Calculations on NiFeZr2Hf2As2 [Pm] with BEEF-vdW (remark: doubtful: it includes the strain energy of another functional's geometry) yield an excess enthalpy over a mechanical mixture of Pm Zr4FeNiAs2 and Pm Hf4FeNiAs2 of 1.187 meV atom⁻¹.